DFT results

A hydrogen interstitial in Be₂Si₂BAs₅ (space group I4̄2d) was studied in r2SCAN+rVV10, against HSE06's band edges, where its donor ionization energy ΔE_D from the conduction band edge equals 1.22 eV, its energy of the defect's acceptor level (E_VBM = 0) equals 0.82 eV, its trap depth of the deepest defect level, relative to the nearest band edge equals 0.65 eV and its H⁺ interstitial formation energy at the valence band edge equals 1.40 eV.

A hydrogen interstitial in Mg₃₁Zn₈RuO₄₀ (space group P4/m) was studied in r2SCAN, against HSE06's band edges, where its donor ionization energy ΔE_D from the conduction band edge equals 0.97 eV, its energy of the defect's acceptor level (E_VBM = 0) equals 1.47 eV, its trap depth of the deepest defect level, relative to the nearest band edge equals 0.97 eV and its H⁺ interstitial formation energy at the valence band edge equals 2.08 eV.

Oxygen-site nitrogen in Ag₂Ta₄O₁₁ (space group C2/c) was studied in r2SCAN, against HSE06's band edges, where its donor ionization energy ΔE_D from the conduction band edge equals 2.77 eV, its energy of the defect's acceptor level (E_VBM = 0) equals 0.80 eV and its trap depth of the deepest defect level, relative to the nearest band edge equals 0.80 eV.

A hydrogen interstitial in SrTm₂O₄ (space group Cmcm) was studied in r2SCAN, against HSE06's band edges (remark: 4f levels left out), where its donor ionization energy ΔE_D from the conduction band edge equals 0.81 eV, its energy of the defect's acceptor level (E_VBM = 0) equals 4.00 eV, its trap depth of the deepest defect level, relative to the nearest band edge equals 0.81 eV and its formation energy of H_i⁺ at the VBM relative to H₂ gas equals -2.18 eV.

Thallium-site germanium in Mg₂TlSn₂As₅ (space group C2) was studied in a hydrogen-like model (on r2SCAN's band mass) (remark: a hydrogen-like estimate), where its donor ionization energy ΔE_D from the conduction band edge equals 0.01 eV and its trap depth of the deepest defect level, relative to the nearest band edge equals 0.01 eV.

Within a hydrogen-like model (on r2SCAN's band mass), a gold interstitial in MgZnGeO₄ (space group P4₁22) (remark: a hydrogen-like estimate) is found to have a donor ionization energy ΔE_D from the conduction band edge of 0.05 eV.

Interstitial H in K2AgSb (space group Cmcm) was studied in r2SCAN+rVV10, against HSE06's band edges, where its donor ionization energy ΔE_D from the conduction band edge equals 0.73 eV, its energy of the defect's acceptor level (E_VBM = 0) equals 0.96 eV and its trap depth of the deepest defect level, relative to the nearest band edge equals 0.73 eV.

Within r2SCAN+rVV10, against HSE06's band edges, a hydrogen interstitial in kesterite Cu₂BeSnSe₄ is found to have a donor ionization energy ΔE_D from the conduction band edge of 0.22 eV, an energy of the defect's acceptor level (E_VBM = 0) of 1.01 eV, a trap depth of the deepest defect level, relative to the nearest band edge of 0.22 eV and a H⁺ interstitial formation energy at the valence band edge of 1.11 eV.

A hydrogen interstitial in K₂PdTe₂ (space group Immm) was studied in r2SCAN+rVV10, against HSE06's band edges, where its donor ionization energy ΔE_D from the conduction band edge equals 0.41 eV, its energy of the defect's acceptor level (E_VBM = 0) equals 0.53 eV, its trap depth of the deepest defect level, relative to the nearest band edge equals 0.41 eV and its H⁺ interstitial formation energy at the valence band edge equals 1.27 eV.

A hydrogen interstitial in stannite Cu₂HgGeS₄ (space group I4̄2m) was studied in a hydrogen-like model (on r2SCAN's band mass) (remark: a hydrogen-like estimate), where its donor ionization energy ΔE_D from the conduction band edge equals 0.01 eV and its trap depth of the deepest defect level, relative to the nearest band edge equals 0.01 eV.

A hydrogen interstitial in monoclinic indium monoselenide was studied in r2SCAN+rVV10, against HSE06's band edges, where its donor ionization energy ΔE_D from the conduction band edge equals 0.57 eV, its energy of the defect's acceptor level (E_VBM = 0) equals 1.00 eV, its trap depth of the deepest defect level, relative to the nearest band edge equals 0.57 eV and its H⁺ interstitial formation energy at the valence band edge equals 1.02 eV.

Within r2SCAN, against HSE06's band edges, a hydrogen interstitial in antifluorite beryllium carbide is found to have a donor ionization energy ΔE_D from the conduction band edge of 0.38 eV, an energy of the defect's acceptor level (E_VBM = 0) of 1.54 eV, a trap depth of the deepest defect level, relative to the nearest band edge of 0.38 eV and a H⁺ interstitial formation energy at the valence band edge of 2.16 eV.

Within r2SCAN, against HSE06's band edges, a hydrogen interstitial in ordered Cd₀.₅Zn₀.₅Te (space group I4̄2d) is found to have a donor ionization energy ΔE_D from the conduction band edge of 0.71 eV, an energy of the defect's acceptor level (E_VBM = 0) of 1.10 eV, a trap depth of the deepest defect level, relative to the nearest band edge of 0.71 eV and a H⁺ interstitial formation energy at the valence band edge of 1.09 eV.

Within r2SCAN, against HSE06's band edges, a chlorine interstitial in ordered Ga₀.₅Al₁.₅O₃ (space group R3) is found to have a donor ionization energy ΔE_D from the conduction band edge of 3.39 eV, an energy of the defect's acceptor level (E_VBM = 0) of 3.44 eV and a trap depth of the deepest defect level, relative to the nearest band edge of 3.39 eV.

Within r2SCAN+rVV10, against HSE06's band edges, a hydrogen interstitial in ZnBe₃Te₄ (space group I4̄2m) is found to have a donor ionization energy ΔE_D from the conduction band edge of 1.94 eV, an energy of the defect's acceptor level (E_VBM = 0) of 0.78 eV, a trap depth of the deepest defect level, relative to the nearest band edge of 0.78 eV and a H⁺ interstitial formation energy at the valence band edge of 1.47 eV.

Pd on Ag's site in LiAgCdSiS4 (space group I-4) was studied in r2SCAN+rVV10, against HSE06's band edges, where its donor ionization energy ΔE_D from the conduction band edge equals 2.47 eV, its energy of the defect's acceptor level (E_VBM = 0) equals 1.78 eV, its trap depth of the deepest defect level, relative to the nearest band edge equals 1.45 eV, its acceptor PL peak energy equals 1.28 eV and its classical energy barrier to non-radiative capture at the defect equals 0.83 eV.

Within r2SCAN, against HSE06's band edges, a sodium interstitial in Be₂GaPN₄ (space group Pc) is found to have a donor ionization energy ΔE_D from the conduction band edge of 1.32 eV, a trap depth of the deepest defect level, relative to the nearest band edge of 1.32 eV and an energy of the defect's acceptor level (E_VBM = 0) of 5.21 eV.

A hydrogen interstitial in ordered Mg₀.₇₅Cd₀.₂₅Te (space group P6₃/mmc) was studied in a hydrogen-like model (on r2SCAN+rVV10's band mass) (remark: a hydrogen-like estimate), where its donor ionization energy ΔE_D from the conduction band edge equals 0.01 eV and its trap depth of the deepest defect level, relative to the nearest band edge equals 0.01 eV.

Sulfur-site phosphorus in MgBe₂S₃ (space group Cmc2₁) was studied in r2SCAN+rVV10, against HSE06's band edges, where its donor ionization energy ΔE_D from the conduction band edge equals 3.75 eV, its energy of the defect's acceptor level (E_VBM = 0) equals 1.71 eV, its trap depth of the deepest defect level, relative to the nearest band edge equals 1.71 eV, its acceptor PL peak energy equals 2.86 eV and its classical energy barrier to non-radiative capture at the defect equals 4.11 eV.

A hydrogen interstitial in SrAl₂Te₄ (space group I422) was studied in r2SCAN, against HSE06's band edges, where its donor ionization energy ΔE_D from the conduction band edge equals 0.83 eV, its energy of the defect's acceptor level (E_VBM = 0) equals 1.37 eV, its trap depth of the deepest defect level, relative to the nearest band edge equals 0.83 eV and its H⁺ interstitial formation energy at the valence band edge equals 0.79 eV.

Within r2SCAN+rVV10, against HSE06's band edges, interstitial Cu in SrTa2As2O9 (space group R-3m) (remark: relaxed again to a c axis 8% shorter than its try's) is found to have a donor ionization energy ΔE_D from the conduction band edge of 1.21 eV, an energy of the defect's acceptor level (E_VBM = 0) of 3.48 eV and a trap depth of the deepest defect level, relative to the nearest band edge of 1.99 eV.

Within r2SCAN, against HSE06's band edges, a hydrogen interstitial in wurtzite magnesium telluride is found to have a donor ionization energy ΔE_D from the conduction band edge of 1.75 eV, an energy of the defect's acceptor level (E_VBM = 0) of 1.56 eV, a trap depth of the deepest defect level, relative to the nearest band edge of 1.56 eV and a H⁺ interstitial formation energy at the valence band edge of 0.54 eV.

A hydrogen interstitial in Li₉Ag₃As₄ (space group I4̄2m) was studied in r2SCAN+rVV10, against HSE06's band edges, where its donor ionization energy ΔE_D from the conduction band edge equals 1.07 eV, its energy of the defect's acceptor level (E_VBM = 0) equals 0.01 eV, its trap depth of the deepest defect level, relative to the nearest band edge equals 0.01 eV and its H⁺ interstitial formation energy at the valence band edge equals 1.64 eV.

Interstitial Ne in wolframite-type GaTaO4 (space group P2/c) was studied in r2SCAN, against HSE06's band edges, where its donor ionization energy ΔE_D from the conduction band edge equals 4.23 eV.